Task: estimate the HSE06 result for KAlH₄ (potassium tetrahydroaluminate) in No. 216.
Answer: calculated minimum direct band gap 5.93 eV and theoretical density 1.09 g/cm³
Measurements on KAlH4 (phase not stated) find a density of 1.28 g/cm³ (experimental density, tetragonal).